Formula & Symmetry & System & Method & Remark & Result \\
\hline
moncheite (PtTe$_{2}$) & - & - & r²SCAN+rVV10 & - & a-axis thermal pressure coefficient at 300 K 2.0 MPa/K; temperature derivative of thermal pressure in the b direction at 300 K 2.0 MPa/K; compressive thermal stress along c per unit temperature rise in a fixed cell at 300 K 1.5 MPa/K \\
CaSn$_{4}$Te$_{5}$ & No. 139 & - & r²SCAN + SOC & The undoped crystal's own electrons and holes change the coefficient by 10 μV/K or more up to 10¹⁹ per cm³ at 600 K and up to 10¹⁹ at 900 K, and the second set's often at heavier doping and lower temperature too. Those values hang on the gap, and on giving electrons and holes the same relaxation time. r2SCAN usually makes a gap too narrow. HSE06 gives these bands a gap of 0.32 eV & undoped electrical conductivity over relaxation time at 300 K 0.054 ×10¹⁸ per Ω m s; undoped electrical conductivity over relaxation time at 600 K 0.92 ×10¹⁸ per Ω m s; undoped electrical conductivity over relaxation time at 900 K 3.4 ×10¹⁸ per Ω m s \\
Mg$_{4}$TiN$_{4}$ & No. 2 & conduction electrons & HSE06 + SOC & - & S at carrier concentration 1e+18 cm⁻³ and T = 300 K -398 μV/K; S at carrier concentration 1e+19 cm⁻³ and T = 300 K -208 μV/K; S at carrier concentration 1e+20 cm⁻³ and T = 300 K -67 μV/K \\
wolframite-type GaTaO$_{4}$ & - & conduction electrons & HSE06 + SOC & - & S at carrier concentration 1e+18 cm⁻³ and T = 600 K -666 μV/K; S at carrier concentration 1e+19 cm⁻³ and T = 600 K -469 μV/K; S at carrier concentration 1e+20 cm⁻³ and T = 600 K -278 μV/K; S at carrier concentration 1e+21 cm⁻³ and T = 600 K -130 μV/K \\
AgZnCrF6 & P-31c & at 300 K & r²SCAN+U & - & κ$_{lat}$ (a axis) 2.0 W m-1 K-1; κ$_{ph}$ ∥ b 2.0 W m-1 K-1; κ$_{L}$ along c 0.99 W m-1 K-1 \\
ZrTe$_{5}$ & No. 63 & conduction electrons & r²SCAN + SOC & The undoped crystal's own electrons and holes change the coefficient by 10 μV/K or more up to 10¹⁹ per cm³ at 300 K, up to 10²⁰ at 600 K and up to 10²⁰ at 900 K, and the second set's often at heavier doping and lower temperature too. Those values hang on the gap, and on giving electrons and holes the same relaxation time. r2SCAN usually makes a gap too narrow. HSE06 gives these bands a gap of 0.07 eV & S at carrier concentration 1e+18 cm⁻³ and T = 300 K -89 μV/K; S at carrier concentration 1e+19 cm⁻³ and T = 300 K -202 μV/K; S at carrier concentration 1e+20 cm⁻³ and T = 300 K -154 μV/K; S at carrier concentration 1e+21 cm⁻³ and T = 300 K -55 μV/K \\
Ag$_{2}$CdZn$_{3}$Ga$_{2}$S$_{8}$ & No. 1 & - & DFT-r2SCAN & signs depend on the cell's orientation & second harmonic generation (SHG) coefficient d$_{11}$ 15.3 pm/V; second harmonic generation (SHG) coefficient d$_{12}$ -5.56 pm/V; second harmonic generation (SHG) coefficient d$_{13}$ -5.24 pm/V; second harmonic generation (SHG) coefficient d$_{32}$ 2.70 pm/V; second harmonic generation (SHG) coefficient d$_{31}$ -1.97 pm/V; second harmonic generation (SHG) coefficient d$_{22}$ -1.77 pm/V \\
LiBa$_{2}$B$_{5}$O$_{10}$ & No. 11 & at 300 K & DFT-r2SCAN & - & median group velocity v$_{g}$ of the heat carriers in the direction of maximum thermal conductivity 1.9 km s⁻¹; median relaxation time of heat-carrying phonons along the highest-κ direction 4.4 ps \\
Al$_{10}$Ge$_{2}$O$_{19}$ & No. 36 & - & DFT-r2SCAN & - & average self-force constant of Al 400 N/m; average self-force constant of Ge 553 N/m; average self-force constant of O 312 N/m \\
LaGaSe$_{2}$ & No. 8 & - & r²SCAN and r²SCAN+rVV10 & - & max. EO coefficient r$_{ij}$ 5.82 pm/V; max. electro-optic FOM (n³r) 200 pm/V; maximum electro-optic figure of merit n³r/ε (ε along the field) 11.5 pm/V \\
Co$_{3}$Al$_{3}$Si & No. 166 & - & DFT-r2SCAN & - & root-mean-square displacement of Co along one axis at 0 K 0.038 Å; root-mean-square displacement of Al along one axis at 0 K 0.049 Å; root-mean-square displacement of Si along one axis at 0 K 0.050 Å \\
Zn$_{2}$Sc$_{2}$O$_{5}$ & No. 160 & - & DFT-r2SCAN & - & energy above the hull (EAH) 106 meV/atom; E$_{coh}$ per atom 5.57 eV/atom; density ρ 4.55 g cm⁻³ \\
SrAg$_{2}$SnS$_{4}$ & No. 23 & hole-type charge carriers & HSE06 + SOC & - & S at carrier concentration 1e+18 cm⁻³ and T = 600 K 486 μV/K; S at carrier concentration 1e+19 cm⁻³ and T = 600 K 291 μV/K; S at carrier concentration 1e+20 cm⁻³ and T = 600 K 120 μV/K \\
ordered ZnTe$_{0.5}$Se$_{0.5}$ & No. 8 & - & r²SCAN+rVV10 and r²SCAN & - & highest thickness-shear piezoelectric coupling K² 0.0 %; largest effective transverse piezoelectric coefficient of a clamped film 0.03 C/m²; largest energy harvesting figure of merit e$_{31}$,f²/ε 0 GPa \\
Na2CuScF7 & Pnma & - & DFT-r2SCAN & - & root-mean-square displacement of Na along one axis at 0 K 0.069 Å; root-mean-square displacement of Cu along one axis at 0 K 0.042 Å; root-mean-square displacement of Sc along one axis at 0 K 0.043 Å; root-mean-square displacement of F along one axis at 0 K 0.066 Å \\
CuZnRhO$_{4}$ & No. 74 & at 300 K & DFT-r2SCAN & - & frequency below which phonons contribute 50% of κ$_{L}$ 63 cm^-1; frequency below which phonons contribute 90% of κ$_{L}$ 144 cm^-1 \\